harmonic free energies on rev-vdW-DF2 gives a layer of N adatoms on NiSi(010) with Ni/Si termination (lattice constants b < a < c) (1.16 nm² cell) (remark: not checked against measurements; rough, and ignores reactions; a lower bound, as no denser layer was counted) a θ$_{eq}$(200 °C, 10 Pa N$_2$) of 6.9 per nm², a θ$_{eq}$(300 °C, 10 Pa N$_2$) of 6.9 per nm² and a θ$_{eq}$(400 °C, 10 Pa N$_2$) of 6.9 per nm².
harmonic free energies on optB88-vdW//rev-vdW-DF2 predicts that AlF adsorbed on Ru(0001) (1.02 nm² cell) (remark: not checked against measurements; rough, and ignores reactions) has a θ$_{eq}$(200 °C, 10 Pa AlF) of 13.8 per nm², a θ$_{eq}$(300 °C, 10 Pa AlF) of 13.8 per nm² and a θ$_{eq}$(400 °C, 10 Pa AlF) of 11.8 per nm².